Simulation summary

- Cu (copper) (No. 225), Mg impurity on the (111) surface, stepped (557) surface, no reconstruction, 12.4 Å wide terraces, close-packed A steps decorated with one Mg adatom every 7.6 Å: GGA-PBEsol (remark: converged only to about 0.04 eV) work function minus that of the bare surface -0.41 eV
- Co (cobalt metal) (No. 225), adsorbed O* on the (111) facet, fcc-site O* at the step with bonds to 2 Co(edge) and 1 Co(terrace), 1 O* per 7.3 Å of close-packed B step (triangular microfacet), unreconstructed vicinal (332), 11.3 Å terraces: GGA-PBEsol (remark: converged only to about 0.04 eV) work function minus that of the bare surface 0.25 eV
- Rh (elemental rhodium) (No. 225), Ru impurity on the (111) surface, substitutional Ru in the topmost Rh layer midway between close-packed steps (type B, triangular microfacet), Ru–Ru spacing 8.0 Å in the step direction, unreconstructed vicinal (332) with 12.3 Å terraces: GGA-PBEsol (remark: converged only to about 0.04 eV) work function minus that of the bare surface 0.10 eV